Simulation summary

Calculations on the sodium manganese oxide Na₂MnO₃ (space group C2/m) with optB86b-vdW (remark: not the ground state; doubtful: it includes the strain energy of another functional's geometry) yield a heat of formation of -1.90 eV per atom.
Calculations on Mo3NbS8 (space group P-6m2) with r2SCAN+D3(BJ)-ATM (remark: doubtful: it includes the strain energy of another functional's geometry) yield a heat of formation of -1.10 eV per atom.
Calculations on ordered Sn₀.₅Si₁.₅GeC (space group Pmm2) with PW91+SOC (remark: doubtful: it includes the strain energy of another functional's geometry) yield a heat of formation of 0.39 eV per atom.
Calculations on ordered BiIn₀.₅Ga₀.₅O₃ (space group P6̄m2) with rSCAN yield a heat of formation of -1.57 eV per atom.
Calculations on In2Al2NAs3 (space group Pm) with PET-OMat-S (machine-learned potential) yield a heat of formation of -0.29 eV per atom.
With LDA, we obtain for BiGaSe₂Te (space group R3m) (remark: doubtful: it includes the strain energy of another functional's geometry) a heat of formation of -0.28 eV per atom.
With GGA-PBEsol, we obtain for Ta4CN (space group P312) a heat of formation of -0.85 eV per atom.
With GGA-PBE, we obtain for In₅Ga₂SbAs₆ (space group R3m) (remark: doubtful: it includes the strain energy of another functional's geometry) a heat of formation of -0.21 eV per atom.
With rSCAN, we obtain for the barium bismuth oxide Ba₃Bi₂O₆ (space group I4/mmm) (remark: doubtful: it includes the strain energy of another functional's geometry) a heat of formation of -2.19 eV per atom.
In experiments on K2SiO3 (phase not stated), the formation enthalpy is -372.5 kcal/mol, or -2.692 eV/atom (298 K). With r²SCAN, we obtain for K₂SiO₃ (space group Cmc2₁) (remark: doubtful) a heat of formation of -2.55 eV per atom.
Calculations on W₃TaSe₄Te₄ (space group Pmm2) with r²SCAN (remark: doubtful: it includes the strain energy of another functional's geometry) yield a heat of formation of -0.39 eV per atom.
With GGA-PBE, we obtain for Mn₃BN₃ (space group P4/mmm) (remark: doubtful: it includes the strain energy of another functional's geometry) a heat of formation of -0.08 eV per atom.
Calculations on ordered In₀.₇₅Ga₀.₂₅Sb₀.₇₅As₀.₂₅ (space group Amm2) with vdW-DF-cx (remark: doubtful: it includes the strain energy of another functional's geometry) yield a heat of formation of -0.04 eV per atom.
When SbNa3 (P63/mmc) is measured, the formation enthalpy is -200 kJ/mol. With GGA-PBE, we obtain for cubic SbNa₃ a heat of formation of -0.42 eV per atom.
Calculations on BTaO₄ (space group I4₁/amd) with SevenNet-0 (machine-learned potential) yield a heat of formation of -2.71 eV per atom.
Calculations on GaAlAsBi (space group Pmm2) with LDA (remark: doubtful: it includes the strain energy of another functional's geometry) yield a heat of formation of -0.08 eV per atom.